Computed values

InGaZnO4 in the amorphous state, Ga atom (bonded to 4 O; 3.92 Å from the defect) at an O vacancy holding one H (charge -1; as H on metal; the missing O was bonded to 1 In, 1 Ga and 1 Zn; nearest metals Ga at 1.4 Å, In at 1.7 Å, Zn at 2.2 Å, Zn at 3.3 Å and In at 3.5 Å)
functional: LAK on r2SCAN geometries
remark: such values missed their lab check; a learned potential made the glass; metals trap two of the electrons, and in HSE06 such forms are almost never as stable as charge +1
⁷¹Ga quadrupolar coupling constant C_Q: 22.0 MHz